Simulation summary

With DFT-HSE06, we obtain for RuNi3Cu2 (P3m1, trigonal) (remark: doubtful: it includes the strain energy of another functional's geometry) a ΔE_f of 0.09 eV/atom.
Calculations on La3Cu4AlIn3 (R3m, rhombohedral) with PET-OMat-S (machine-learned potential) yield a ΔE_f of -0.30 eV/atom.
Calculations on Y2Fe3Si (P6_3/mmc, hexagonal) with DFT-r2SCAN (remark: doubtful) yield a ΔE_f of -0.23 eV/atom.
Calculations on Ga5As3Sb2 (I-4m2) with MS-PBEl (remark: doubtful: it includes the strain energy of another functional's geometry) yield a ΔE_f of -0.23 eV/atom.
With DFT-r2SCAN, we obtain for TbCuSb2 (P4/nmm, tetragonal) (remark: doubtful: it includes the strain energy of another functional's geometry) a ΔE_f of -0.66 eV/atom.
With rVV10, we obtain for an ultrathin sheet of Mo4ReS9Te (Cm, monoclinic) (1-layer-thick film) a ΔE_f of -0.67 eV/atom.
Calculations on an ultrathin sheet of Zr2VTe6 (C2/m, monoclinic) (1-layer-thick film) with r2SCAN+D3(BJ) yield a ΔE_f of -0.72 eV/atom.
With DFT-r2SCAN, we obtain for CaPtZnAl2 (I4mm, tetragonal) a ΔE_f of -0.71 eV/atom.
Calculations on In4Sn3O12 (P1) with DFT-PBEsol yield a ΔE_f of -1.70 eV/atom.
With DFT-r2SCAN, we obtain for BaMn2Bi2 (P2_1/m, monoclinic) (remark: not the ground state) a ΔE_f of -0.39 eV/atom.
With DFT-r2SCAN, we obtain for La2AuP2O (C2/m, monoclinic) a ΔE_f of -1.96 eV/atom.
With PET-OMat-S (machine-learned potential), we obtain for TmAg2In (Fm-3m) a ΔE_f of -0.35 eV/atom.
Calculations on TiMo2S3Se3 (Cm, monoclinic) with rVV10 yield a ΔE_f of -0.86 eV/atom.
With DFT-PBEsol, we obtain for Nb6Fe2CuNi (Fmm2, orthorhombic) a ΔE_f of 0.09 eV/atom.
With MACE-MPA-0 (machine-learned potential), we obtain for SnSi2Ge6C (Cm) a ΔE_f of 0.23 eV/atom.
Calculations on SrRh2Zn (R-3m, rhombohedral) with DFT-HSE06 (remark: doubtful: it includes the strain energy of another functional's geometry) yield a ΔE_f of -0.39 eV/atom.
Calculations on Mg3Pd3Ga2 (Cmcm) with r2SCAN-L (remark: doubtful: it includes the strain energy of another functional's geometry) yield a ΔE_f of -0.53 eV/atom.
Calculations on a sheet of Hf2ZrS2Se4 (C2/m) (1 layer) with r2SCAN+D3(BJ) yield a ΔE_f of -1.59 eV/atom.
Calculations on CsNa2TaSe4 (I-42m, tetragonal) with DFT-r2SCAN yield a ΔE_f of -1.25 eV/atom.
Calculations on NbVO5 (Pnma, orthorhombic) with DFT-r2SCAN yield a ΔE_f of -2.72 eV/atom.
With BEEF-vdW, we obtain for K2NaZnF6 (Fm-3m) (remark: doubtful: it includes the strain energy of another functional's geometry) a ΔE_f of -2.52 eV/atom.
Calculations on Mg2In9Ga (P4/mmm, tetragonal) with r2SCAN+SOC (remark: doubtful: it includes the strain energy of another functional's geometry) yield a ΔE_f of -0.02 eV/atom.
With PBEsol+D3(BJ), we obtain for Be2SbN3 (Cmc2_1, orthorhombic) a ΔE_f of -0.54 eV/atom.
With OFR2, we obtain for Y4Ag (I4/mmm, tetragonal) (remark: doubtful: it includes the strain energy of another functional's geometry) a ΔE_f of -0.08 eV/atom.
Calculations on Sr2Ag6Sn (P-3m1, trigonal) with PET-MAD-S 1.6 (machine-learned potential) yield a ΔE_f of -0.25 eV/atom.
With DFT (LDA), we obtain for BaMg2Au (Cmcm) (remark: doubtful: it includes the strain energy of another functional's geometry) a ΔE_f of -0.47 eV/atom.
With SevenNet-0 (machine-learned potential), we obtain for SrPO3F (P2_1/c, monoclinic) a ΔE_f of -2.90 eV/atom.
Calculations on TaCoCuAl (F-43m) with WC (remark: doubtful: it includes the strain energy of another functional's geometry) yield a ΔE_f of -0.29 eV/atom.
With PET-MAD-S 1.6 (machine-learned potential), we obtain for Sb2Si3S9 (P63/m) a ΔE_f of -0.51 eV/atom.
With DFT-HSE06, we obtain for Rb2TiBr4I2 (C2/m) a ΔE_f of -1.56 eV/atom.
With SevenNet-l3i5 (machine-learned potential), we obtain for Au8Zn2Sn (C2/m) a ΔE_f of -0.13 eV/atom.
With DFT-r2SCAN, we obtain for Zn4AlIn3N4O4 (P1) a ΔE_f of -1.06 eV/atom.